formula  space group  system  functional  remark  result
reaction Rh(C2H4)2(Cp)* → Rh(C2H4)2* + (Cp)* on Si-terminated MnP-type RhSi(011) (axes b < a < c)  -  -  harmonic transition-state theory on r2SCAN+rVV10//rev-vdW-DF2  the same calculation in rev-vdW-DF2 missed its lab check on barriers; DFT didn't follow the whole path; the saddle is mainly another motion than the bond's breaking  base-10 logarithm of the forward reaction rate constant in s⁻¹ at 200 °C 6.9; base-10 logarithm of the forward reaction rate constant in s⁻¹ at 300 °C 8.0; base-10 logarithm of the forward reaction rate constant in s⁻¹ at 400 °C 8.9; log10 of the reverse rate coefficient in s⁻¹ per surface site at 300 °C, for unit coverages of the reacting species -8.1; log10 of the reaction probability per incident gas molecule at 300 °C -0.8
bare Ru(0001)  -  surface Ru atom (bonded to 9 Ru, and to O and C of the adsorbate; level with the adsorbate-free surface's top heavy atom) beside reacted tricarbonyl(2,3-dimethylbutadiene)ruthenium (split into C8H10O2Ru (on Ru) and CO (on Ru)), coverage 0.99 per nm²  r2SCAN on r2SCAN+rVV10 geometries  other products may be lower  initial-state Bader charge of Ru (no core hole) 0.19 e; Bader charge of Ru with the core hole (hole charge included) -0.11 e
AlClI* → AlI* + Cl* on the Al-terminated θ-CuAl$_{2}$(001) surface  -  -  RPBE//rev-vdW-DF2  this method puts whole depositions too far uphill  ΔE$_{r}$ (each adsorbed species calculated separately) 0.15 eV
the reaction CH3CHCH* → CH3CCH* + H* on Si-terminated NiSi2(111)  -  -  RPBE//rev-vdW-DF2  not checked against measurements  ΔE$_{r}$ (each adsorbed species calculated separately) 0.79 eV
the product complex of the gas-phase protolysis Rh(CH2CHCH2)(CO)2 + HI → RhI(CO)2 + CH3CHCH2  -  singlet  ωB97X-D3(BJ)  -  H–C separation for the bond created by the reaction 1.10 Å; Mayer bond order (MBO) of the H–C bond created during the reaction 0.96
thermal ALD of Rh on Rh(111) using RhF$_{6}$ and Si$_{2}$H$_{6}$  -  doses: 10 Pa for 2 s then 100 Pa for 10 s, with 5 s purges  a mean-field microkinetic model on optB88-vdW//rev-vdW-DF2 (worse than guessing on published processes)  this model missed its lab check; some by-products' volatility is assumed; saturation is unsure, as dense layers rebuild the surface; self-limited growth  net Rh deposition per ALD cycle at 300 °C 8.4 atoms/nm²; net Rh deposition per ALD cycle at 400 °C 8.6 atoms/nm²
amorphous InGaZnO$_{4}$ quenched at 270 K/ps  -  O atom (bonded to 2 In and 1 Ga at 1.83 to 2.12 Å), melt-quench model no. 2, without defects  LAK on r2SCAN geometries  such values missed their lab check; a learned potential made the glass  ¹⁷O quadrupolar coupling constant C_Q 4.25 MHz
SiHCl$_{3}$ adsorbate on hydroxylated hexagonal wurtzite ZnO(10$\bar{1}$0) with surface densities of 3.0 nm⁻² terminal OH, 3.0 nm⁻² bridging OH and 3.0 nm⁻² H$_{2}$O  -  0.75 intact molecules per nm²  RPBE-D3//r2SCAN+rVV10  not checked against measurements; at best metastable, as a reacted form is lower in r2SCAN+rVV10; a bond of the surface opens  binding energy to the surface (negative if bound) -0.67 eV
Mg-substituted wurtzite ZnO (50% cation-site substitution)  -  (0001) layer biaxially strained by 0%, one Zn$_{24}$Mg$_{24}$O$_{48}$ quasirandom cell, no configurational averaging  GGA-PBEsol  the same calculation in r2SCAN+rVV10 missed its lab check  high-frequency dielectric constant perpendicular to the c axis 3.76; ε∞ (E ∥ c) 3.85
surface reaction Al(CH$_{3}$)I_ads → Al(CH$_{3}$)_ads + I_ads on Al$_{3}$Sc(111), Al/Sc termination  -  -  harmonic transition-state theory on RPBE//rev-vdW-DF2  -  base-10 logarithm of the forward reaction rate constant in s⁻¹ at 200 °C 11.8; base-10 logarithm of the forward reaction rate constant in s⁻¹ at 300 °C 12.0; base-10 logarithm of the forward reaction rate constant in s⁻¹ at 400 °C 12.1; log10 of the reverse rate coefficient in s⁻¹ per surface site at 300 °C, for unit coverages of the reacting species 10.7
gaseous Zr(MeCp)Me  -  name: methyl(methylcyclopentadienyl)zirconium  binary-encounter-Bethe (BEB) theory on Hartree-Fock orbitals with an ωB97M-V threshold  not checked against measurements; Hartree-Fock's electronic state may differ from DFT's  50 eV total electron ionisation (EI) cross-section 21.5 Å²; 70 eV total electron ionisation (EI) cross-section 22.3 Å²; 100 eV total electron ionisation (EI) cross-section 21.3 Å²; 200 eV total electron ionisation (EI) cross-section 16.6 Å²; 500 eV total electron ionisation (EI) cross-section 9.60 Å²; 1000 eV total electron ionisation (EI) cross-section 5.79 Å²
α-quartz silica  P3$_{2}$21  magnesium dopant on a silicon site paired with an oxygen vacancy, charge +1, spin 1/2, about C1 symmetry, nucleus: O with 2 Si at 1.59 to 1.61 Å, 2.56 Å from the atom with the most spin  DD-PBE0 on HSE06 geometries  HSE06, which gave the structure, may spread the hole too far  ¹⁷O Fermi contact term -6.56 MHz; ¹⁷O axial hyperfine parameter b with A∥ = a + 2b -4.56 MHz; ¹⁷O nuclear quadrupole coupling e²Qq/h -5.19 MHz; Voronoi atomic spin population ρ 0.021 electrons
beta-silicon nitride  P6$_{3}$/m  carbon dopant on a silicon site paired with hydrogen at an interstitial site, overall spin moment 0 μB when the defect charge is +1, 1 μB when it is 0  r2SCAN + one-dimensional multiphonon theory with HSE06 coupling  one charge is never the lowest (negative U); one vibration describes it poorly; other routes probably dominate; such values missed their lab check badly, and real capture can be far faster  σ$_{n}$ (direct multiphonon, 300 K, q = +1) 7.1e-21 cm²
Hf-doped zinc-blende GaN (6.25% of cation sites) with 2.08% compensating cation vacancies  -  zero stress, one Ga$_{44}$Hf$_{3}$N$_{48}$ special quasirandom structure (SQS)  r2SCAN meta-GGA  not checked against measurements  cell length a 4.529 Å
gaseous gallium trifluoride (GaF3)  -  Ga atom (bonded to 3 F), isolated molecule  r2SCAN on r2SCAN+rVV10 geometries  -  initial-state Bader charge of Ga (no core hole) 2.03 e; Bader charge of Ga with the core hole (hole charge included) 2.50 e
zinc-blende GaAs  F-43m  Pb on Ga's site, charge +1  GGA-PBEsol  from a small supercell, whose images affect the defect strongly  Pb–As distance to the 4 nearest As neighbors 2.67 Å; radial force constant k$_{r}$ between Pb and each of its 4 nearest As neighbours 6.3 eV/Å²
NaAg$_{2}$  Fd$\bar{3}$m  DFT-r2SCAN optimised crystal structure  GGA-PBEsol  -  ρ₀λ figure of merit in the constant-mean-free-path approximation 13.9 ×10⁻¹⁶ Ω m²
amorphous phase of In-Ga-Zn-O with 2:2:1 cation stoichiometry  -  In atom (with a share of the trapped electrons; neighbours O at 2.14, 2.17 and 2.20 Å; nearest metal Ga at 2.71 Å; 5.78 Å from the defect) at interstitial H (charge -1; as a hydroxyl; nearest metals Zn at 2.5 Å, In at 2.7 Å, Zn at 2.7 Å, In at 3.0 Å and Ga at 3.1 Å)  r2SCAN ΔSCF  not checked against measurements; a learned potential made the glass; metals trap two of the electrons, and in HSE06 such forms are almost never as stable as charge +1; without the cell's charged background, about 0.2 eV higher per unit of positive charge  In 3d binding energy relative to the average for indium in the defect-free film -0.16 eV
amorphous Ga-Zn oxide (Ga:Zn = 5:1)  -  Ga atom (bonded to 4 O; 3.91 Å from the defect) at an O vacancy holding one H (charge -1; as H on metal; the missing O was bonded to 3 Ga; nearest metals Ga at 1.5 Å, Ga at 1.7 Å, Ga at 2.1 Å, Ga at 3.2 Å and Ga at 3.4 Å)  r2SCAN meta-GGA  such values missed their lab check; a learned potential made the glass; metals trap two of the electrons, and in HSE06 such forms are almost never as stable as charge +1  gallium-71 quadrupolar coupling C_Q -6.8 MHz; quadrupolar asymmetry 0.54
gas-phase dissociative ionization e⁻ + MoCl3(NCMe)2 → MoCl3(NCMe) + MeCN⁺ + 2 e⁻  -  NCMe: acetonitrile  ωB97M-V//ωB97X-D3(BJ)  not checked against measurements  thermodynamic energy threshold E$_{thr}$ at 0 K 12.94 eV
a-InZnO (In:Zn = 1:2)  -  O atom (bonded to 1 In and 3 Zn; 2.64 Å from the defect) at an O vacancy holding two H (charge 0; as two H on metals; the missing O was bonded to 4 In; nearest metals In at 2.3 Å, In at 2.6 Å, In at 2.6 Å, In at 2.8 Å and Zn at 3.0 Å)  r2SCAN meta-GGA  not checked against measurements; a learned potential made the glass; with the core hole its sign may differ  initial-state O 1s core-level binding energy shift relative to the O average in the defect-free film 0.03 eV; initial-state O 1s core-level binding energy shift relative to the same atom in the defect-free structure -0.24 eV
clean (100) surface of TiN  -  (2,4-dimethylpentadienyl)(ethylcyclopentadienyl)ruthenium adsorbed on a full inhibitor layer of pyridine (bound by pyridine → C5H4N* + ½ H2; 4.5 per nm²), A = 1.78 nm² per cell  transition-state theory on optB88-vdW//r2SCAN+rVV10  not checked against measurements; with estimated vibrations  log10[k$_{des}$,mol (s⁻¹)] at 150 °C 10.7; log10[k$_{des}$,mol (s⁻¹)] at 250 °C 12.3
Sn-doped polar orthorhombic (Pca2_1) HfO$_{2}$ with Sn on 6.25% of the cation sites and uncompensated vacancies on 3.12% of the O sites  -  stress-free, one Hf$_{30}$Sn$_{2}$O$_{62}$ SQS, monodomain, 1 = long axis, 3 = polarization direction with fluorite as the nonpolar reference  DFT-LDA  not checked against measurements  piezoelectric stress constant e33 -1.36 C/m2; piezoelectric stress constant e31 -1.41 C/m2; piezoelectric stress constant e32 -1.57 C/m2; piezoelectric stress constant e15 -0.22 C/m2; piezoelectric stress constant e24 0.62 C/m2
gas-phase dissociative ionization e⁻ + ZnCl(dmae) → Zn(dmae)⁺ + Cl + 2 e⁻  -  dmae: 2-dimethylaminoethoxo  ωB97M-V//ωB97X-D3(BJ)  not checked against measurements  thermodynamic energy threshold E$_{thr}$ at 0 K 11.30 eV